{"compound": "Fm-3m SrCl2(111) on R3m ZrCl2(0001)", "method": "r2SCAN+rVV10 with HSE06 band edges", "barrier height for holes going from SrCl2 to ZrCl2 [eV]": -3.37, "barrier height for electrons going from ZrCl2 to SrCl2 [eV]": 1.91}
{"compound": "cubic GaP (110) on a tetragonal BiOF (001) substrate", "method": "r2SCAN+rVV10 with HSE06 band edges", "barrier height for holes going from GaP to BiOF [eV]": 3.11, "barrier height for electrons going from BiOF to GaP [eV]": 1.12}
{"compound": "rhombohedral RbSmS2 (0001) on a rhombohedral Al2O3 (0001) substrate", "method": "r2SCAN+rVV10 with HSE06 band edges", "remark": "4f levels left out", "barrier height for holes going from RbSmS2 to Al2O3 [eV]": 2.62, "barrier height for electrons going from Al2O3 to RbSmS2 [eV]": -2.49}
{"compound": "Fm-3m HgF2(111) on P63/mmc MoTe2(0001)", "method": "r2SCAN+rVV10 with HSE06 band edges", "barrier height for holes going from HgF2 to MoTe2 [eV]": -2.16, "barrier height for electrons going from MoTe2 to HgF2 [eV]": -0.885}